DFT results

C14 Laves phase ThMn2 (P63/mmc) by r2SCAN → states at Fermi level with spin-orbit coupling 0.90 per eV per atom
intermetallic Au6GaBi (No. 123) by r2SCAN → states at Fermi level with spin-orbit coupling 0.31 per eV per atom
intermetallic Hf5CuSn3 (No. 193) by r2SCAN → states at Fermi level with spin-orbit coupling 0.76 per eV per atom
Os2Ce2Si2C (No. 12) by r2SCAN → states at Fermi level with spin-orbit coupling 0.45 per eV per atom
intermetallic ScNbPt6 (No. 123) by r2SCAN → states at Fermi level with spin-orbit coupling 0.16 per eV per atom, cohesive energy with spin-orbit coupling 6.05 eV/atom
intermetallic Y5Ir4Zn (No. 123) by r2SCAN → states at Fermi level with spin-orbit coupling 0.32 per eV per atom, cohesive energy with spin-orbit coupling 5.51 eV/atom
Pt2NbGe (platinum niobium germanide) (No. 51) by r2SCAN → states at Fermi level with spin-orbit coupling 0.57 per eV per atom
FrAm2F8 (francium americium fluoride) (No. 12) by r2SCAN → states at Fermi level with spin-orbit coupling 0.93 per eV per atom
intermetallic WPd5Pt6 (No. 71) by r2SCAN → states at Fermi level with spin-orbit coupling 1.03 per eV per atom
Pu3Ir4P4 (Immm) by r2SCAN → states at Fermi level with spin-orbit coupling 0.82 per eV per atom
intermetallic PuRhPdAu (No. 47) by r2SCAN → states at Fermi level with spin-orbit coupling 0.34 per eV per atom
intermetallic Ca5CuAu2 (No. 55) by r2SCAN → states at Fermi level with spin-orbit coupling 0.51 per eV per atom
Sc6RuSb2 (scandium ruthenium antimonide) (No. 189) by r2SCAN → states at Fermi level with spin-orbit coupling 0.79 per eV per atom
WFe5Al4 (P4/mmm) by r2SCAN → states at Fermi level with spin-orbit coupling 0.52 per eV per atom, cohesive energy with spin-orbit coupling 4.63 eV/atom
intermetallic Pd2Ag3Au (No. 65) by r2SCAN → states at Fermi level with spin-orbit coupling 0.31 per eV per atom
intermetallic Er5NiPb3 (No. 193) by r2SCAN → states at Fermi level with spin-orbit coupling 0.73 per eV per atom
W2Ti4Ge3C3 (No. 15) by r2SCAN → states at Fermi level with spin-orbit coupling 0.48 per eV per atom
Hf6Si2P (No. 189) by r2SCAN → states at Fermi level with spin-orbit coupling 0.22 per eV per atom, cohesive energy with spin-orbit coupling 6.28 eV/atom
intermetallic Zr2AgSn (No. 123) by r2SCAN → states at Fermi level with spin-orbit coupling 0.86 per eV per atom
Au2InSb (gold indium antimonide) (No. 187) by r2SCAN → states at Fermi level with spin-orbit coupling 0.32 per eV per atom
Ta5AlP2 (tantalum aluminum phosphide) (No. 140) by r2SCAN → states at Fermi level with spin-orbit coupling 0.44 per eV per atom, cohesive energy with spin-orbit coupling 6.67 eV/atom
intermetallic YbPdGa (No. 62) by r2SCAN → states at Fermi level with spin-orbit coupling 1.65 per eV per atom
Tl3Ce2MnS6 (thallium cerium manganese sulfide) (No. 12) by r²SCAN+rVV10 → states at Fermi level with spin-orbit coupling 0.93 per eV per atom
TiTe5 (titanium telluride) (No. 63) by r²SCAN+rVV10 → states at Fermi level with spin-orbit coupling 0.10 per eV per atom